Q: What does PBEsol give for monoclinic SrAg8Ga4 (space group C2/m)?
A: The near-Fermi-level density of states (DOS, window half-width ≈ 0.4 eV) is 0.307 states/eV per atom.